[r2SCAN] P1 S2 Sc1 (space group C2/c, no. 15): density = 2.919 g/cm³, mean distance to the nearest neighbour = 2.272 Å, lattice constant a = 13.48 Å, lattice constant b = 3.900 Å, lattice constant c = 6.164 Å, β of the conventional cell = 100.5 °
[r2SCAN] Fe2MnPd (space group Fm-3m): density = 8.444 g/cm³, mean distance to the nearest neighbour = 2.593 Å, lattice constant a = 5.989 Å, mean distance from the Pd site to its 8 nearest neighbours = 2.593 Å
[r2SCAN] Fe3 Mn2 Sn3 (space group Pmmm, no. 47): density = 8.061 g/cm³, mean distance to the nearest neighbour = 2.750 Å, lattice constant a = 3.975 Å, lattice constant b = 3.994 Å, lattice constant c = 8.221 Å, mean distance from the Sn site to its 12 nearest neighbours = 2.878 Å
[r2SCAN] N3 Nb4 (space group Cmmm, no. 65): density = 8.251 g/cm³, mean distance to the nearest neighbour = 2.187 Å, lattice constant a = 6.263 Å, lattice constant b = 8.700 Å, lattice constant c = 3.056 Å, mean distance from the Nb site to its first shell of neighbours = 2.203 Å [experiment: NbN0.75 (alloy, γ, I4/mmm): density 8.32 g/cm³ (pycnometric)]
[r2SCAN] NbMoO5 (space group P4/nmm): density = 4.553 g/cm³, mean distance to the nearest neighbour = 1.800 Å, lattice constant a = 6.997 Å, lattice constant c = 4.006 Å, mean distance from the Nb site to its first shell of neighbours = 1.814 Å
[r2SCAN] lithium gallium nitride (space group Ia-3, no. 206), biaxially strained by -3% in the (110) plane: density = 3.784 g/cm³, mean distance to the nearest neighbour = 1.981 Å, shortest distance from Li to its first shell of neighbours = 1.988 Å, longest distance from Li to its first shell of neighbours = 2.516 Å, strain normal to the (110) plane = 1.302 % [experiment: unstrained Li3GaN2 (Ia-3): density 3.35 g/cm³ (powder)]
[r2SCAN] Ag1 C1 N1 Te1 (space group Pnnm, no. 58): density = 4.215 g/cm³, mean distance to the nearest neighbour = 1.650 Å, lattice constant a = 7.672 Å, lattice constant b = 11.53 Å, lattice constant c = 4.658 Å, mean distance from the Te site to its first shell of neighbours = 2.035 Å
[r2SCAN+D3(BJ)] Re1 S2 Te2 W1 (space group P-3m1, no. 164): density = 9.161 g/cm³, mean distance to the nearest neighbour = 2.564 Å, lattice constant a = 3.269 Å, lattice constant c = 27.01 Å, mean distance from the Re site to its 6 nearest neighbours = 2.700 Å
[r2SCAN] Zn2OSe (space group P4/nmm): density = 6.315 g/cm³, mean distance to the nearest neighbour = 2.170 Å, lattice constant a = 3.877 Å, lattice constant c = 7.897 Å, mean distance from the Zn site to its first shell of neighbours = 2.057 Å
[r2SCAN] RuSiO4 (space group Cmmm): density = 5.861 g/cm³, mean distance to the nearest neighbour = 1.808 Å, lattice constant a = 6.281 Å, lattice constant b = 6.439 Å, lattice constant c = 2.706 Å, mean distance from the Si site to its 6 nearest neighbours = 1.775 Å
[HSE06] Ag1 Cu1 Se4 Y2 (space group C2/m, no. 12), C2/m atomic arrangement with 0% mixed pairs: density = 5.536 g/cm³, mean distance to the nearest neighbour = 2.624 Å, lattice constant a = 13.44 Å, lattice constant b = 8.301 Å, lattice constant c = 9.855 Å, β of the conventional cell = 133.4 °
[r2SCAN] As1 Ni6 Ti1 (space group P4/mmm, no. 123): density = 8.724 g/cm³, mean distance to the nearest neighbour = 2.515 Å, lattice constant a = 3.560 Å, lattice constant c = 7.133 Å, mean distance from the As site to its 12 nearest neighbours = 2.515 Å
[r2SCAN] WRu (space group Pm-3m): density = 15.74 g/cm³, mean distance to the nearest neighbour = 2.692 Å, lattice constant a = 3.109 Å, mean distance from the W site to its 8 nearest neighbours = 2.692 Å
[r2SCAN] Ca2 Nb1 O4 (space group I4/mmm, no. 139): density = 4.161 g/cm³, mean distance to the nearest neighbour = 2.065 Å, lattice constant a = 3.975 Å, lattice constant c = 11.98 Å, mean distance from the Ca site to its 9 nearest neighbours = 2.676 Å
[r2SCAN+D3(BJ)] S3 Se1 Sn1 W1 (space group R3m, no. 160): density = 6.334 g/cm³, mean distance to the nearest neighbour = 2.518 Å, lattice constant a = 3.403 Å, lattice constant c = 37.47 Å, mean distance from the Sn site to its 6 nearest neighbours = 2.547 Å
[r2SCAN] C4 Cr2 Nb1 Ta1 (space group Imma, no. 74), Imma atomic arrangement with 62% mixed pairs (remark: not the ground state): density = 8.579 g/cm³, mean distance to the nearest neighbour = 2.162 Å, lattice constant a = 6.200 Å, lattice constant b = 8.723 Å, lattice constant c = 6.097 Å
[r2SCAN] In8Ga2AsPSb8 (space group C222): density = 5.509 g/cm³, mean distance to the nearest neighbour = 2.720 Å, lattice constant a = 6.358 Å, lattice constant b = 31.88 Å, lattice constant c = 6.358 Å, mean distance from the Ga site to its 4 nearest neighbours = 2.692 Å
[PBEsol] Co1 Sb2 U1 (space group P4/nmm, no. 129) (remark: not the ground state): density = 11.08 g/cm³, mean distance to the nearest neighbour = 2.778 Å, lattice constant a = 4.278 Å, lattice constant c = 8.853 Å, mean distance from the Co site to its 12 nearest neighbours = 2.843 Å
[r2SCAN+D3(BJ)] TlOI (space group Pmmn): density = 7.387 g/cm³, mean distance to the nearest neighbour = 2.463 Å, lattice constant a = 3.970 Å, lattice constant b = 4.149 Å, lattice constant c = 9.480 Å, mean distance from the I site to its 2 nearest neighbours = 2.945 Å
[r2SCAN] Mn3Pt7 (space group C2/m), spins alternating (010) planes: density = 16.95 g/cm³, mean distance to the nearest neighbour = 2.738 Å
[HSE06] calcium metaniobate (space group P4/mmm, no. 123): density = 4.481 g/cm³, mean distance to the nearest neighbour = 2.026 Å, lattice constant a = 3.894 Å, lattice constant c = 7.867 Å, mean distance from the Nb site to its 6 nearest neighbours = 1.964 Å [experiment: CaNb2O6 (Pbcn): density 4.76 g/cm³ (from XRD lattice parameters)]
[PBEsol] Al2 Ba1 Ca1 O5 (space group Cm, no. 8): density = 4.643 g/cm³, mean distance to the nearest neighbour = 1.970 Å, lattice constant a = 7.847 Å, lattice constant c = 5.516 Å, β of the conventional cell = 134.7 °, mean distance from the Ba site to its 8 nearest neighbours = 2.690 Å
[r2SCAN] Cu5 Si4 W1 (space group P4/mmm, no. 123): density = 7.904 g/cm³, mean distance to the nearest neighbour = 2.492 Å, lattice constant a = 3.162 Å, lattice constant c = 12.90 Å, mean distance from the Cu site to its first shell of neighbours = 2.525 Å
[PBEsol] Al1 Mn4 (space group I4/m, no. 87): density = 7.566 g/cm³, mean distance to the nearest neighbour = 2.387 Å, lattice constant a = 6.257 Å, lattice constant c = 2.767 Å, mean distance from the Mn site to its 12 nearest neighbours = 2.524 Å
[PBEsol] Pt4 Sn1 U1 (space group F-43m, no. 216): density = 17.57 g/cm³, mean distance to the nearest neighbour = 2.822 Å, lattice constant a = 7.547 Å, mean distance from the Pt site to its 6 nearest neighbours = 2.668 Å
[HSE06] Li2AlGaSSe3 (space group P1): density = 3.520 g/cm³, mean distance to the nearest neighbour = 2.362 Å, lattice constant a = 5.766 Å, lattice constant b = 5.825 Å, lattice constant c = 6.693 Å, mean distance from the Li site to its 4 nearest neighbours = 2.524 Å
[PBEsol] As2 Co6 La1 (space group P4/mmm, no. 123): density = 8.463 g/cm³, mean distance to the nearest neighbour = 2.430 Å, lattice constant a = 3.835 Å, lattice constant c = 8.569 Å, mean distance from the La site to its 8 nearest neighbours = 3.107 Å
[r2SCAN] Hg5 Mg1 Te6 (space group P3m1, no. 156): density = 7.026 g/cm³, mean distance to the nearest neighbour = 2.836 Å, lattice constant a = 4.634 Å, lattice constant c = 22.78 Å, mean distance from the Hg site to its 4 nearest neighbours = 2.848 Å
[r2SCAN] Ca3 Ni1 O6 Ti1 (space group R-3c, no. 167): density = 4.080 g/cm³, mean distance to the nearest neighbour = 2.073 Å, lattice constant a = 9.276 Å, lattice constant c = 10.58 Å, mean distance from the Ti site to its 6 nearest neighbours = 1.956 Å
[PBEsol] PdPtZnTe6 (space group P312): density = 8.584 g/cm³, mean distance to the nearest neighbour = 2.698 Å, lattice constant a = 7.009 Å, lattice constant c = 5.148 Å, mean distance from the Zn site to its 6 nearest neighbours = 2.767 Å
[r2SCAN] Bi2 Ni2 P2 Pd2 Zr3 (space group Pm, no. 6): density = 8.912 g/cm³, mean distance to the nearest neighbour = 2.511 Å, lattice constant a = 6.808 Å, lattice constant b = 3.855 Å, lattice constant c = 7.713 Å, β of the conventional cell = 93.84 °
[HSE06] Ba2 Nb1 O6 Tl1 (space group R-3, no. 148): density = 7.504 g/cm³, mean distance to the nearest neighbour = 2.163 Å, lattice constant a = 5.944 Å, lattice constant c = 14.49 Å, shortest distance from Tl to another atom = 2.238 Å